Task: estimate the HSE06 on r2SCAN geometries result for a Ga atom (bonded to 4 O; 3.43 Å from the defect) at two interstitial H from a split H2 (charge 0; as one H on metal and a hydroxyl; the metals nearest to either H are Zn at 1.7 Å, Zn at 1.8 Å, Ga at 2.3 Å, Zn at 2.5 Å and In at 2.7 Å) in amorphous In-Ga-Zn oxide (In:Ga:Zn = 1:3:6) (remark: such values missed their lab check; a learned potential made the glass; the sign means little, as η is near 1).
Answer: quadrupole coupling C_Q of ⁷¹Ga -13.0 MHz

Q: What does LAK on r2SCAN geometries give for a Ga atom (bonded to 5 O; 2.95 Å from the defect) at an O vacancy with one H 2.9 Å away (charge -1; as H on metal; the missing O was bonded to 3 Ga; the metals nearest to the vacant site are Ga at 1.5 Å, Ga at 1.6 Å, Ga at 2.1 Å, Ga at 3.1 Å and Ga at 3.5 Å) in amorphous Ga-Zn oxide (Ga:Zn = 5:1) (remark: such values missed their lab check; a learned potential made the glass; metals trap two of the electrons; the sign means little, as η is near 1)?
A: The quadrupole coupling C_Q of ⁷¹Ga is -7.3 MHz.

Task: estimate the r2SCAN result for a Ga atom (neighbours O at 1.82, 1.87, 1.99, 2.01 and 2.03 Å; nearest metal In at 3.12 Å; 2.8 Å from the defect) at interstitial H (charge +1; as a hydroxyl; nearest metals Zn at 2.3 Å, In at 2.4 Å, Ga at 2.6 Å, In at 2.6 Å and Ga at 2.8 Å) in amorphous 1:2:1 indium-gallium-zinc oxide (remark: such values missed their lab check; a learned potential made the glass).
Answer: quadrupole coupling C_Q of ⁷¹Ga -20.5 MHz and field-gradient asymmetry η 0.57

Task: estimate the r2SCAN result for a Ga atom (bonded to 4 O; 3.48 Å from the defect) at an O vacancy (charge 0; the missing O was bonded to 1 In, 1 Ga and 1 Zn; nearest metals Zn at 1.5 Å, Ga at 1.7 Å, In at 2.5 Å, In at 3.1 Å and Ga at 3.4 Å) in amorphous In-Ga-Zn oxide (In:Ga:Zn = 3:2:1) (remark: such values missed their lab check; a learned potential made the glass; the sign means little, as η is near 1).
Answer: quadrupole coupling C_Q of ⁷¹Ga -22.8 MHz and field-gradient asymmetry η 0.98

Task: estimate the HSE06 on r2SCAN geometries result for a Ga atom (bonded to 4 O; 3.80 Å from the defect) at an O vacancy (charge 0; the missing O was bonded to 2 Ga and 1 Zn; nearest metals Ga at 1.4 Å, Ga at 1.7 Å, Zn at 2.1 Å, Ga at 3.5 Å and Ga at 3.8 Å) in amorphous Ga-Zn-O with Ga:Zn = 2:1 (remark: such values missed their lab check; a learned potential made the glass).
Answer: quadrupole coupling C_Q of ⁷¹Ga -13.0 MHz

Q: What does r2SCAN give for a Ga atom (bonded to 5 O; 2.31 Å from the defect) at interstitial H (charge -1; as a hydroxyl; nearest metals Ga at 2.3 Å, Ga at 2.5 Å, Ga at 2.5 Å, Ga at 2.6 Å and In at 3.0 Å) in amorphous In-Ga-O with In:Ga = 1:2 (remark: such values missed their lab check; a learned potential made the glass; metals trap two of the electrons, and in HSE06 such forms are almost never as stable as charge +1; includes a lasting rearrangement of the glass)?
A: The quadrupole coupling C_Q of ⁷¹Ga is 16.1 MHz and the field-gradient asymmetry η is 0.83.

Task: estimate the HSE06 on r2SCAN geometries result for a Ga atom (bonded to 4 O; 3.60 Å from the defect) at an O vacancy holding one H (charge +1; as H on metal; the missing O was bonded to 1 In and 2 Ga; nearest metals Ga at 1.6 Å, Ga at 2.0 Å, In at 2.5 Å, Ga at 3.3 Å and Ga at 3.6 Å) in amorphous In-Ga-O with In:Ga = 1:5 (remark: such values missed their lab check; a learned potential made the glass).
Answer: quadrupole coupling C_Q of ⁷¹Ga 24.6 MHz

Task: estimate the r2SCAN with semicore states result for a Ga atom (bonded to 4 O at 1.83 to 1.89 Å) (the lower in coupling of 2 such) in amorphous 1:4:1 indium-gallium-zinc oxide (no defects, quench #4) (remark: such values missed their lab check; a learned potential made the glass).
Answer: quadrupole coupling C_Q of ⁷¹Ga 13.4 MHz

Task: estimate the LAK on r2SCAN geometries result for a Ga atom (bonded to 4 O; 3.57 Å from the defect) at an O vacancy (charge +2; the missing O was bonded to 3 Ga; nearest metals Ga at 2.2 Å, Ga at 2.5 Å, Ga at 2.5 Å, Ga at 3.0 Å and Ga at 3.6 Å) in Ga2O3 (amorphous) (remark: such values missed their lab check; a learned potential made the glass).
Answer: quadrupole coupling C_Q of ⁷¹Ga 19.4 MHz

Q: What does LAK on r2SCAN geometries give for a Ga atom (bonded to 5 O; 3.13 Å from the defect) at interstitial H (charge +1; as a hydroxyl; nearest metals Ga at 2.5 Å, In at 2.7 Å, In at 2.8 Å, Ga at 3.1 Å and In at 3.1 Å) in amorphous In-Ga-O with In:Ga = 2:1 (remark: such values missed their lab check; a learned potential made the glass; includes a lasting rearrangement of the glass)?
A: The quadrupole coupling C_Q of ⁷¹Ga is 12.4 MHz.

Task: estimate the LAK on r2SCAN geometries result for a Ga atom (bonded to 4 O; 2.91 Å from the defect) at an O vacancy (charge 0; the missing O was bonded to 2 In and 1 Ga; nearest metals Ga at 1.5 Å, In at 2.4 Å, In at 2.5 Å, Zn at 2.9 Å and Ga at 2.9 Å) in amorphous 2:3:1 indium-gallium-zinc oxide (remark: such values missed their lab check; a learned potential made the glass).
Answer: quadrupole coupling C_Q of ⁷¹Ga -10.2 MHz

Task: estimate the r2SCAN result for a Ga atom (bonded to 4 O; 3.05 Å from the defect) at interstitial H (charge -1; as H on metal; nearest metals Zn at 1.6 Å, In at 2.0 Å, In at 2.7 Å, Ga at 3.1 Å and In at 3.4 Å) in amorphous In-Ga-Zn oxide (In:Ga:Zn = 3:1:1) (remark: such values missed their lab check; a learned potential made the glass; usually not the lowest form at this charge).
Answer: quadrupole coupling C_Q of ⁷¹Ga 23.0 MHz and field-gradient asymmetry η 0.39

Q: What does r2SCAN give for a Ga atom (bonded to 4 O; 3.30 Å from the defect) at interstitial H (charge -1; as H on metal; nearest metals Zn at 1.7 Å, Zn at 1.8 Å, Zn at 1.9 Å, Zn at 2.6 Å and Zn at 3.3 Å) in amorphous Ga-Zn-O with Ga:Zn = 1:2 (remark: such values missed their lab check; a learned potential made the glass; usually not the lowest form at this charge)?
A: The quadrupole coupling C_Q of ⁷¹Ga is -16.8 MHz and the field-gradient asymmetry η is 0.52.

Q: What does r2SCAN with semicore states give for a Ga atom (bonded to 4 O at 1.81 to 1.87 Å) (the 3rd highest in coupling of 3 such) in amorphous Ga-Zn-O with Ga:Zn = 1:5 (no defects, quench #6) (remark: such values missed their lab check; a learned potential made the glass)?
A: The quadrupole coupling C_Q of ⁷¹Ga is -16.6 MHz.

Task: estimate the r2SCAN result for a Ga atom (with a share of the trapped electrons; neighbours O at 1.86, 1.88 and 1.89 Å; nearest metal In at 2.74 Å; 1.31 Å from the defect) at an O vacancy with one H 3.6 Å away (charge -1; as H on metal; the missing O was bonded to 3 In and 1 Ga; the metals nearest to the vacant site are Ga at 1.3 Å, In at 1.7 Å, In at 2.6 Å, In at 2.6 Å and In at 3.7 Å) in amorphous In-Ga-O with In:Ga = 3:1 (remark: such values missed their lab check; a learned potential made the glass; metals trap two of the electrons, and in HSE06 such forms are almost never as stable as charge +1).
Answer: quadrupole coupling C_Q of ⁷¹Ga 35.8 MHz and field-gradient asymmetry η 0.32

Q: What does LAK on r2SCAN geometries give for a Ga atom (bonded to 4 O at 1.80 to 1.90 Å) in amorphous Ga-Zn oxide (Ga:Zn = 1:1) (defect-free, quenched sample 5) (remark: such values missed their lab check; a learned potential made the glass)?
A: The quadrupole coupling C_Q of ⁷¹Ga is 15.9 MHz.